First-principles data

SnSiO4 [C2] by DFT (PBEsol) → conduction-band effective mass 0.62 mₑ